Calculated properties

Formula & Symmetry & Theory & Remark & Enthalpy of mixing ΔH$_{mix}$ with respect to pure Im$\bar{3}$m tantalum and Im$\bar{3}$m titanium [meV atom⁻¹] \\
\hline
TaTi3 & Fm-3m & DFT-PBE & doubtful: the cell and its end members may not have kept one structure & 13.20 \\